Computed values

GaAs(110) surface, no adsorbates or surface termination groups, reaction WF6 → WF5* + F* (dissociative adsorption), slab model with a 1.35 nm² lateral cell | r2SCAN+rVV10 | transition-state interatomic distance of the W–As bond made in the reaction: 2.61 Å | transition-state interatomic distance of the F–Ga bond made in the reaction: 1.82 Å | transition-state interatomic distance of the W–F bond broken in the reaction: 2.88 Å | lower bound on the size of the imaginary frequency along the reaction coordinate at the TS: 89 cm-1